| Formula | Symmetry | System | Functional | Remark | Result | measured |
|---|---|---|---|---|---|---|
| Cd5Zn2Se3Te4 | R3m | - | PBEsol | - | G_Hill 16.79 GPa; Young's modulus (Voigt–Reuss–Hill average) 45.09 GPa; C11 74.23 GPa; C12 35.75 GPa; C13 32.47 GPa | - |
| Mo2Al3 | I4/mmm | pressurized to 3 GPa | r2SCAN | - | cell parameter a 3.302 angstrom; length of lattice vector c 13.73 angstrom; ρ_calc 6.053 g/cm^3; average nearest-neighbour interatomic distance 2.630 angstrom; distance from molybdenum to the closest atom in its first coordination shell 2.549 angstrom; longest center-to-vertex distance in the Mo coordination polyhedron 2.895 angstrom | - |
| C4H9NO2Se | P-1 | - | r²SCAN+D3(BJ) | - | cell parameter a 5.188 angstrom; unit cell dimension b 5.461 angstrom; length of lattice vector c 11.46 angstrom; ρ_calc 2.010 g/cm^3; average nearest-neighbour interatomic distance 1.152 angstrom; distance from carbon to the closest atom in its first coordination shell 1.087 angstrom | - |
| Fe7Cu | Fm-3m | - | r2SCAN | - | ρ_calc 7.873 g/cm^3; average nearest-neighbour interatomic distance 2.568 angstrom; cell parameter a 7.265 angstrom; ⟨d⟩ from the Cu site to its 12 NNs 2.568 angstrom | - |
| CuBiS | P1 | - | PET-OMat-S (machine-learned potential) | - | G_Hill 8.15 GPa; Young's modulus (Voigt–Reuss–Hill average) 22.34 GPa; ν (Hill average) 0.371; longitudinal acoustic velocity (polycrystalline average) 2.373 km/s; polycrystalline transverse sound velocity 1.075 km/s; Debye temperature (elastic) 125.2 K | - |
| In4GaSb5 | I-4 | - | r²SCAN+SOC | - | mean atomic volume 33.9 Å³/atom | - |
| Cd3Zn2Se3Te2 | Cm | uniaxially strained by -0.75% along [100] | vdW-DF-cx | - | harmonic average of the effective mass of holes over crystal directions 0.432 m0 | - |
| NaAs4N3O6 | P6/mmm | - | LDA | - | mean atomic volume 15.1 Å³/atom | - |
| VCoFe6Pt2Ni6 | Cm | - | PBEsol | doubtful | mean atomic volume 11.4 Å³/atom | - |
| Al8P5As3 | Amm2 | - | HSE06 | - | longitudinal acoustic velocity (polycrystalline average) 7.193 km/s; polycrystalline transverse sound velocity 4.094 km/s; Debye temperature (elastic) 488.1 K | - |
| Mg2Mn3S2Te3 | R3m | - | r2SCAN | doubtful | m_e* 5.46 m0 | - |
| Cr2TaMoC4 | Pmm2 | +0.75% uniaxial strain along [010] | N12 | - | average DOS within approximately ±0.2 eV of the Fermi level 0.502 states/eV per atom | - |
| Cs2NpI6 | Fm-3m | - | HSE06 | doubtful | harmonic average of the effective mass of holes over crystal directions 1.172 m0 | - |
| Ti8InC4 | I4/m | - | PBEsol | - | E_form -0.73 eV atom⁻¹ | - |
| Cd4SSeTe2 | Fmm2 | - | PET-OMat-S (machine-learned potential) | - | mean atomic volume 32.0 Å³/atom | - |
| CuV2O6 | P-1 | - | SCAN | - | calculated energy gap 1.74 eV | - |
| FeCoNi6 | Pmm2 | - | PBEsol | doubtful | average DOS within approximately ±0.2 eV of the Fermi level 1.123 states/eV per atom; spin polarization around the Fermi energy -70.11 %; maximum site-projected spin moment 2.733 Bohr magnetons | - |
| BiI2 | C2/m | - | r²SCAN+D3(BJ) | - | mean atomic volume 41.8 Å³/atom | - |
| Eu2Au4AgSn3 | P-4m2 | - | PET-OMat-S (machine-learned potential) | without LO-TO splitting | highest phonon wavenumber at q = 0 (without LO–TO splitting) 180 cm⁻¹ | - |
| RbKMnF6 | F-43m | up-up-down-down spin configuration | GW (G0W0@r²SCAN) | - | calculated energy gap 7.62 eV | - |
| CuHg2AlTe4 | Pmn2_1 | uniaxially strained by -3% along [100] | PET-OMAD-S+D3(BJ) (machine-learned potential) | - | ΔE vs. the undeformed cell 3.743 meV per atom; uniaxial stress (+ tensile, − compressive) -1.389 GPa | - |
| Rh2O3(II)-type In2O3 | - | applied [001]–[010] shear of +1.2% | PBEsol | - | m_e* 0.14 m0 | unstrained In2O3 (cubic, Ia-3): electron mass = 0.3 m_e |
| argyrodite Li6PO5Cl | - | - | LDA | - | m_e* 0.60 m0 | - |
| Pb3Ge3Si2 | R3m | lattice parameters set to Sn3Ge3Si2 values | vdW-DF | - | average DOS within approximately ±0.2 eV of the Fermi level 0.265 states/eV per atom | - |
| MnReB8 | P2/m | - | r2SCAN | - | ρ_calc 7.008 g/cm^3; average nearest-neighbour interatomic distance 1.812 angstrom; cell parameter a 4.776 angstrom; unit cell dimension b 2.954 angstrom; length of lattice vector c 5.502 angstrom; lattice parameter β (conventional cell) 90.22 deg | - |
| Ni4Cu5Al3 | P3m1 | - | MACE-MPA-0 (machine-learned potential) | - | mean atomic volume 11.9 Å³/atom | - |
| Nb2RuIrO8 | Imm2 | (001) plane strained biaxially by +1% | LDA | - | calculated energy gap 0.00 eV | - |
| Hf3RuRh2 | P4/mmm | pressurized to 16 GPa | mBEEF | - | average DOS within approximately ±0.2 eV of the Fermi level 0.663 states/eV per atom | - |
| TiPt2Al | P4/mmm | - | LDA | - | average DOS within approximately ±0.2 eV of the Fermi level 0.749 states/eV per atom; mean Fermi speed 3.511 10⁵ m/s | - |
| RuCo2Ni2Si10 | R3m | uniaxially strained by +2.4% along [0001] | r2SCAN | - | mean atomic volume 13.2 Å³/atom | - |
| LaLuP2 | R-3m | - | HSE06 | doubtful: it includes the strain energy of another functional's geometry | E_form -1.75 eV atom⁻¹ | - |
| CaV2O6 | P-31m | - | HSE06 | - | calculated energy gap 3.13 eV | - |